DFT results

Calculations on MgBe3Se4 (P-43m) (-3% biaxial strain in the (001) plane) with PET-OMat-S (machine-learned potential) yield a strain-induced change in total energy of 11.94 meV per atom and an average in-plane stress (tensile positive) of -3.362 GPa.

With hybrid DFT (HSE06), we obtain for CdY2Zn2 (P4/mbm) an E_f of -0.40 eV/atom.

Calculations on Hg2U (P6/mmm) ((0001) plane strained biaxially by +3.6%, remaining dimensions unchanged) with DFT-PBEsol (remark: without LO-TO splitting) yield an ω_max(Γ) of 96 1/cm.

Calculations on Hf2O (P-3m1) with hybrid DFT (HSE06) yield a density of states within about 0.2 eV of the Fermi energy of 0.182 states/eV per atom and a mean magnitude of the group velocity on the Fermi surface of 8.146 10⁵ m/s.

Calculations on Co3GeMn2 (P-3m1) (external pressure of 6 GPa) with MS-PBEl yield a net spin moment of 1.50 μB/atom.

With SCAN, we obtain for Si2H7NS (Cc) an electron effective mass m* of 0.69 m_0.

Calculations on H5K2Sc (P4/mmm) with hybrid DFT (HSE06) yield a calculated minimum vertical band gap of 3.694 eV, a modulus of rigidity (Hill average) of 8.65 GPa, a Young's modulus (Voigt–Reuss–Hill average) of 21.81 GPa, an elastic constant C11 of 30.03 GPa, an elastic constant C12 of 2.26 GPa and an elastic constant C13 of 5.02 GPa.

With rev-vdW-DF2, we obtain for S2Sb (C2/m) ((001) plane strained biaxially by +3%, remaining dimensions unchanged) an electron effective mass m* of 0.56 m_0.

Calculations on O6Sr3W (C2/m) (+1% (010) biaxial strain) with hybrid DFT (HSE06) yield a longest center-to-vertex distance in the W coordination polyhedron of 1.934 angstrom and a strain perpendicular to the (010) plane of -0.799 %.

Calculations on Ti2VNi3 (R-3m) with DFT-PBEsol yield an average volume per atom of 12.7 Å³ per atom.

Calculations on CrCu5 (C2/m) with DFT (LDA) yield a density of states within about 0.4 eV of the Fermi energy of 0.544 states/eV per atom and a maximum local spin moment of 2.927 Bohr magnetons.

Calculations on TaOsAgO6 (P312) with DFT (r2SCAN) (remark: doubtful) yield an E_f of -1.61 eV/atom.